DFT results

With r2SCAN, we obtain for PuTh2Ba3N6 [C2/m] a Pu local moment of 3.73 Bohr magnetons. Calculations on CuRh3La2P4 [P-4m2] with r2SCAN yield a n(Cu 3d) per atom summed over filled states of 9.7, a band center ε_3d − E_F of occupied Cu states of -3.34 eV, a n(P 3p) per atom summed over filled states of 3.6 and a band center ε_3p − E_F of occupied P states of -4.23 eV. Calculations on C10H10Cu3N4O12 [P2_1/c] with r²SCAN+rVV10 yield a C44 of 10.6 GPa, a C55 of 10.2 GPa, a C66 of 51.5 GPa, a C15 of 19.1 GPa, a C25 of 8.6 GPa and a C35 of -0.8 GPa. With r2SCAN, we obtain for IrMgGd2O6 [P2_1/c] (remark: Some of its fitted couplings may be false, so none of these values can be relied on) a site-averaged Gd spin moment (incl. induced contributions) of 7 Bohr magnetons and a site-averaged Ir spin moment (incl. induced contributions) of 1 Bohr magnetons. With r2SCAN, we obtain for Os3NiSc2 [R-3m] an abs(C_Q) for Ni of 9.69 MHz and a highest-frequency Ni NQR line of 4.84 MHz. With r2SCAN, we obtain for Na2Ga2GeO6 [C2/m] an E above hull of 12 meV/atom, an energy of cohesion of 4.62 eV per atom and a crystallographic density D_x of 4.87 g/cm^3. With r2SCAN, we obtain for Mg8RuCu2 [Immm] a minimum Mg–Cu interatomic distance of 2.72 Å, a minimum Mg–Ru interatomic distance of 2.78 Å and a Mg–Mg nearest-neighbor distance of 2.83 Å. With r2SCAN, we obtain for Sr2VO4Cl [Pbcm] a dE_g/dP of -11.2 meV/GPa, a calculated dE_g/d ln V of 0.61 eV, a calculated direct-gap volume deformation potential a_V of 0.61 eV and a bulk modulus of 54.8 GPa. With r2SCAN, we obtain for CeCm4O10 [I4/mmm] an average imaginary part of the interband relative permittivity (800–2500 nm) of 4.6. With r2SCAN, we obtain for Ir3HfB4 [P6_3/m] a C11 of 427 GPa, a C12 of 151 GPa, a C13 of 237 GPa, a C33 of 425 GPa and a C44 of 107 GPa. Calculations on LaKO2 [P6_3/mmc] with r²SCAN with spin–orbit coupling yield a spin splitting of the valence band of 0.00 meV, a VB spin-splitting coefficient α of 0.00 eV Å, a spin-orbit-induced spin splitting in the conduction band of 0.00 meV and a k-linear conduction-band spin-splitting coefficient of 0.00 eV Å. With r2SCAN, we obtain for Au2GeTe [R-3m] a ΔH_f of 0.08 eV per atom.